Formula, Case, Functional, Mean 2D Young's modulus [N/m]
molybdenum sulfide (MoS2), 2D sheet, GFN1-xTB (tight binding), 78.84
Ga2SeS, 2D sheet, DFT-PBEsol, 77.15
HfSeTe, 2D sheet, PET-OMAD-S (machine-learned potential), 48.48
WSSe, 2D sheet, DFT-PBE, 88.76
GeSSe, 2D sheet, CHGNet 0.3.0 (machine-learned potential), 53.13
GaS, sheet, PBE+D3, 78.00
vanadium selenide (VSe2), 2D sheet, SevenNet-0 (machine-learned potential), 32.21
tin sulfide (SnS2), 2D sheet, DFT (LDA), 73.37
lead bromide (PbBr2), 2D sheet, revPBE, 14.62
tin iodide (SnI2), 2D sheet, PBE+D3, 15.89
lead chloride (PbCl2), 2D sheet, PET-OMat-S (machine-learned potential), 15.90
C, 2D sheet, SCAN, 361.6
tungsten telluride (WTe2), 2D sheet, PET-OMAD-S (machine-learned potential), 89.71
BAs, sheet, PET-MAD-S 1.6+D3(BJ) (machine-learned potential), 121.4
BP, 2D sheet, PET-MAD-S 1.6 (machine-learned potential), 142.5
cadmium chloride (CdCl2), 2D sheet, DFT (LDA), 27.97
Pb2SSe, 2D sheet, MACE-MPA-0 (machine-learned potential), 31.63
HfS2, sheet, DFT-r2SCAN, 86.43
InBr, sheet, revPBE, 10.25
tungsten selenide (WSe2), 2D sheet, rev-vdW-DF2, 119.7
ReSSe, 2D sheet, PET-OMat-S (machine-learned potential), 45.78
P, 2D sheet, vdW-DF-cx, 55.60
GeTe, sheet, DFT-PBEsol, 49.56
MoTe2, sheet, revPBE, 76.97